Compound  Space group  Case  Theory  Remark  Result
monoclinic HfZrO4  No. 7  Ti-Sr pair (Ti(Hf)–Sr(Hf)), chemically ordered alloy  HSE06 hybrid DFT  the host may rearrange around Sr_Hf–Ti_Hf(+1); a lower state of Sr_Hf–Ti_Hf(+1) may be missing; the host may rearrange around Sr_Hf(+1)  E_bind for Sr(Hf)⁺ + Ti(Hf)⁰ -> (Sr(Hf)-Ti(Hf))⁺ (positive means attraction) 0.70 eV
Si  -  H-P pair (H(i)–P(Si))  HSE06 hybrid DFT  -  E_bind for Fermi energy at the valence band edge (positive means attraction) -0.36 eV; E_bind for Fermi energy at mid-gap (positive means attraction) 0.50 eV; E_bind for Fermi energy at the conduction band edge (positive means attraction) 0.95 eV; E_bind for neutral pair from neutral constituents (positive means attraction) 1.45 eV
hafnon (HfSiO4)  -  Y-F pair (Y(Hf)–F(O))  PBE0  -  E_bind for F(O)⁺ + Y(Hf)⁰ -> (F(O)-Y(Hf))⁺ (positive means attraction) 0.33 eV; E_bind for F(O)⁺ + Y(Hf)⁻ -> (F(O)-Y(Hf))⁰ (positive means attraction) 0.62 eV
wurtzite GaN  P63mc  C on N's site next to interstitial F  HSE06 hybrid DFT  C_N–F_i(+1) can rearrange into a lower defect; the host may rearrange around C_N–F_i(+1); C_N–F_i can rearrange into a lower defect; the host may rearrange around C_N(+3); F_i can rearrange into a lower defect  E_bind for Fermi energy at the valence band edge (positive means attraction) 1.86 eV
alpha-Al2O3  -  vacancy-La pair (v(Al)–La(Al))  HSE06 hybrid DFT  La_Al–v_Al(+2) can rearrange into a lower defect; the host may rearrange around La_Al–v_Al(+2); La_Al–v_Al can rearrange into a lower defect; the host may rearrange around v_Al(+1); v_Al can rearrange into a lower defect  E_bind for La(Al)⁺ + v(Al)⁺ -> (La(Al)-v(Al))²⁺ (positive means attraction) 1.72 eV
beta-Si3N4  P63/m  Al on Si's site next to B on Si's site  HSE06 hybrid DFT  -  E_bind for Al(Si)⁰ + B(Si)⁰ -> (Al(Si)-B(Si))⁰ (positive means attraction) 0.84 eV; E_bind for Al(Si)⁻ + B(Si)⁰ -> (Al(Si)-B(Si))⁻ (positive means attraction) 0.39 eV; E_bind for Al(Si)⁻ + B(Si)⁻ -> (Al(Si)-B(Si))²⁻ (positive means attraction) -0.56 eV
zinc-blende InP  F-43m  Si on In's site next to Zn on In's site  r2SCAN meta-GGA  -  E_bind for Si(In)⁺ + Zn(In)⁻ -> (Si(In)-Zn(In))⁰ (positive means attraction) 0.26 eV
4H-SiC  P63mc  S on C's site next to a vacancy of Si  HSE06 hybrid DFT  S_C–v_Si can rearrange into a lower defect; v_Si can rearrange into a lower defect  E_bind for Fermi energy at the valence band edge (positive means attraction) 2.20 eV; E_bind for Fermi energy at mid-gap (positive means attraction) 3.72 eV; E_bind for neutral pair from neutral constituents (positive means attraction) 6.20 eV
monoclinic HfO2  -  Si-Ca pair (Si(Hf)–Ca(Hf))  r2SCAN meta-GGA  some electrons of Ca_Hf–Si_Hf(-4) may be the host's own; Ca_Hf–Si_Hf(-4) may not be converged; some electrons of Si_Hf(-2) may be the host's own  E_bind for Ca(Hf)²⁻ + Si(Hf)²⁻ -> (Ca(Hf)-Si(Hf))⁴⁻ (positive means attraction) -0.35 eV
beta-Ga2O3  -  Zr-Be pair (Zr(Ga)–Be(Ga))  r2SCAN meta-GGA  -  E_bind for Be(Ga)⁰ + Zr(Ga)⁺ -> (Be(Ga)-Zr(Ga))⁺ (positive means attraction) 0.24 eV; E_bind for Be(Ga)⁻ + Zr(Ga)⁺ -> (Be(Ga)-Zr(Ga))⁰ (positive means attraction) 0.65 eV
bixbyite In2O3  Ia-3  Hf on In's site next to W on In's site  HSE06 hybrid DFT  Hf_In–W_In(+4) may not be converged  E_bind for Hf(In)⁺ + W(In)³⁺ -> (Hf(In)-W(In))⁴⁺ (positive means attraction) -0.93 eV
AlN  -  Si-Be pair (Si(Al)–Be(Al))  HSE06 hybrid DFT  -  E_bind for Be(Al)⁰ + Si(Al)⁺ -> (Be(Al)-Si(Al))⁺ (positive means attraction) 0.08 eV; E_bind for Be(Al)⁻ + Si(Al)⁺ -> (Be(Al)-Si(Al))⁰ (positive means attraction) 0.63 eV